Calculated properties

Crystal, Symmetry, Case, Functional, Result
ordered W₀.₇₅Mo₀.₂₅O₃, I4mm, (001) in-plane biaxial strain of +0.5%, DFT-PBEsol, strain-induced change in total energy 0.866 meV per atom; mean biaxial stress (tension positive) 2.269 GPa
Pb₃SeO₆, Cmcm, same cell size and shape as Pb₃SO₆, DFT-r2SCAN, calculated band gap 2.17 eV